HfZr<sub>2</sub>MoN<sub>4</sub> [C2/m]
functional: PET-OMat-S (machine-learned potential)
lowest optical-branch frequency at the BZ center (negative for an imaginary mode): -44.94 cm-1

ordered Cd<sub>0.5</sub>Hg<sub>0.5</sub>Se [P-4m2], -1.5% biaxial strain in the (001) plane
functional: PET-OMat-S (machine-learned potential)
lowest optical-branch frequency at the BZ center (negative for an imaginary mode): 25.35 cm-1

Al5Sb4Bi [I-4m2]
functional: GGA-PBE
lowest optical-branch frequency at the BZ center (negative for an imaginary mode): 41.72 cm-1

TaW2MoSe8 [Pmm2]
functional: GFN1-xTB (tight binding)
lowest optical-branch frequency at the BZ center (negative for an imaginary mode): 19.08 cm-1

cubic indium arsenide [F-43m], +2% biaxial strain in the (110) plane
functional: AM05
lowest optical-branch frequency at the BZ center (negative for an imaginary mode): 201.9 cm-1

CdI2-type hafnium diselenide
functional: DFT-LDA
lowest optical-branch frequency at the BZ center (negative for an imaginary mode): 97.63 cm-1

Ga<sub>7</sub>P<sub>4</sub>As<sub>3</sub> [R3m]
functional: PET-OMat-S (machine-learned potential)
lowest optical-branch frequency at the BZ center (negative for an imaginary mode): 37.87 cm-1

YHf2Zr [Pmm2], +3.6% uniaxial strain along [001]
functional: r²SCAN
lowest optical-branch frequency at the BZ center (negative for an imaginary mode): 69.74 cm-1

hexagonal-diamond Ge [P63/mmc]
functional: GFN1-xTB (tight binding)
lowest optical-branch frequency at the BZ center (negative for an imaginary mode): 48.69 cm-1

Nb<sub>3</sub>Co<sub>3</sub>GeSi<sub>2</sub> [P-6]
functional: SevenNet-l3i5 (machine-learned potential)
lowest optical-branch frequency at the BZ center (negative for an imaginary mode): 112.7 cm-1

cuprite cuprous oxide, +3% uniaxial strain along [111]
functional: GGA-PBEsol
lowest optical-branch frequency at the BZ center (negative for an imaginary mode): 55.95 cm-1

ZrCrN<sub>2</sub> [P-3m1]
functional: PET-OMat-S (machine-learned potential)
remark: not the ground state
lowest optical-branch frequency at the BZ center (negative for an imaginary mode): 151.9 cm-1

ZrTi<sub>3</sub>Si<sub>2</sub>Ge<sub>2</sub> [Pm]
functional: MACE-MPA-0 (machine-learned potential)
lowest optical-branch frequency at the BZ center (negative for an imaginary mode): 124.7 cm-1

LaSc<sub>6</sub>AlN<sub>8</sub> [Pmm2]
functional: MACE-MPA-0 (machine-learned potential)
lowest optical-branch frequency at the BZ center (negative for an imaginary mode): -225.9 cm-1

HfSnO<sub>4</sub> [Cmmm]
functional: CHGNet 0.3.0+D3(BJ) (machine-learned potential)
lowest optical-branch frequency at the BZ center (negative for an imaginary mode): 93.00 cm-1

RbSrLaTeO6 [F-43m]
functional: MACE-MPA-0 (machine-learned potential)
lowest optical-branch frequency at the BZ center (negative for an imaginary mode): -122.5 cm-1